DFT results

NiAs-type nickel polonide, Zn_Ni center, 1 out of 16
functional: r²SCAN+rVV10
DOS near EF (about ±0.4 eV): 0.607 states/eV per atom

Y6Si2SbTe3 (P-1), neutral Sb-on-Te antisite (site 1 of 2), 36-atom cell
functional: r²SCAN+SOC
DOS near EF (about ±0.4 eV): 0.185 states/eV per atom

Y-Co-Sn compound Y6CoSn2 (P31m, no. 157), Al_Sn center, 1 out of 6
functional: r²SCAN
DOS near EF (about ±0.4 eV): 1.057 states/eV per atom

Zr3MoAl2N2 (P3m1), V substituting for Zr (site 1 of 3), 1 in 12
functional: r²SCAN
DOS near EF (about ±0.4 eV): 0.445 states/eV per atom

Zr-Ru compound Zr4Ru (P-1, no. 2)
functional: HSE06
DOS near EF (about ±0.4 eV): 0.833 states/eV per atom

HfTi3Zn8 (P3m1), neutral Zn vacancy (site 3 of 4), 36-atom cell
functional: vdW-DF2
DOS near EF (about ±0.4 eV): 0.787 states/eV per atom
spin polarization P close to the Fermi level: -7.39 %
net spin magnetisation per cell: 13.43 μB
maximum atom-resolved spin moment: 0.992 μB

anti-rutile dititanium nitride
functional: r²SCAN
DOS near EF (about ±0.4 eV): 0.470 states/eV per atom

U-V compound UV2 (Fd-3m, no. 227)
functional: HSE06
DOS near EF (about ±0.4 eV): 1.180 states/eV per atom

Nb2MoSe2Te4 (P3m1, no. 156)
functional: r²SCAN+rVV10
DOS near EF (about ±0.4 eV): 0.596 states/eV per atom

NbW2S3Se3 (P3m1, no. 156), Vac_S^{0} center (site 3 of 3), supercell size: 36 atoms
functional: GFN1-xTB (tight binding)
remark: doubtful: it relaxed to a cell whose proportions differ from the given one's by over 8%
DOS near EF (about ±0.4 eV): 0.397 states/eV per atom

tantalum tungsten selenide TaW3Se8 (P-6m2, no. 187), Fe_W center (site 2 of 2), 1 out of 9
functional: rev-vdW-DF2
DOS near EF (about ±0.4 eV): 0.345 states/eV per atom
spin polarization P close to the Fermi level: 24.09 %
net spin magnetisation per cell: 1.835 μB
maximum atom-resolved spin moment: 1.319 μB

B2 TiRu (Pm-3m, no. 221), La_Ti center, 1 out of 16
functional: GGA-PBEsol
DOS near EF (about ±0.4 eV): 0.390 states/eV per atom

Ni-Cu compound Ni5Cu7 (Pmm2, no. 25), Vac_Ni^{0} center (site 2 of 5), supercell size: 48 atoms
functional: r²SCAN+rVV10
DOS near EF (about ±0.4 eV): 0.735 states/eV per atom
spin polarization P close to the Fermi level: -48.04 %
net spin magnetisation per cell: 9.127 μB
maximum atom-resolved spin moment: 0.659 μB

plutonium monosilicide (PuSi) (Pnma, no. 62), Ge_Si center, 25% Ge doping
functional: GGA-PBEsol
remark: doubtful
DOS near EF (about ±0.4 eV): 2.765 states/eV per atom

Cr-Au compound CrAu3 (I4/mmm, no. 139), Vac_Au^{0} center (site 2 of 2), supercell size: 32 atoms
functional: HSE06
DOS near EF (about ±0.4 eV): 0.207 states/eV per atom
net spin magnetisation per cell: 0.000 μB
maximum atom-resolved spin moment: 4.093 μB

Au-Ag-Cu compound Au3Ag12Cu (P4/mmm, no. 123)
functional: optB88-vdW
remark: doubtful
DOS near EF (about ±0.4 eV): 0.287 states/eV per atom

PtCoO2 (R-3m), Ag substituting for Pt, 1 in 7
functional: r²SCAN+rVV10
remark: doubtful: the average over energy may be far from the value at the Fermi level itself, and can even change the other way
DOS near EF (about ±0.4 eV): 0.144 states/eV per atom

Sr6In2NF (Fm-3m, no. 225)
functional: GGA-PBEsol
remark: doubtful
DOS near EF (about ±0.4 eV): 0.655 states/eV per atom

magnesium nickel silicide MgNiSi (Pnma, no. 62)
functional: HISS
DOS near EF (about ±0.4 eV): 0.253 states/eV per atom

Mg3Y2Cu2 (Cmmm)
functional: HISS+SOC
remark: doubtful: it relaxed to a cell whose proportions differ from the given one's by over 8%
DOS near EF (about ±0.4 eV): 0.457 states/eV per atom

Mg-Hf-Zr compound Mg3HfZr12 (P4/mmm, no. 123)
functional: SG4
DOS near EF (about ±0.4 eV): 1.140 states/eV per atom

iron cobalt hafnium silicide FeCoHfSi2 (I-4m2, no. 119), Si_Co^{0} center, supercell size: 25 atoms
functional: r²SCAN
DOS near EF (about ±0.4 eV): 0.472 states/eV per atom

V-Rh compound VRh3 (Pm-3m, no. 221), Fe_V center, 12.5% Fe doping
functional: MS-PBEl
DOS near EF (about ±0.4 eV): 0.664 states/eV per atom
spin polarization P close to the Fermi level: 5.24 %
net spin magnetisation per cell: 4.714 μB
maximum atom-resolved spin moment: 3.390 μB

strontium molybdenum aluminum oxide Sr2MoAlO6 (Fm-3m, no. 225)
functional: rev-vdW-DF2
DOS near EF (about ±0.4 eV): 0.361 states/eV per atom
spin polarization P close to the Fermi level: 52.41 %
maximum atom-resolved spin moment: 0.772 μB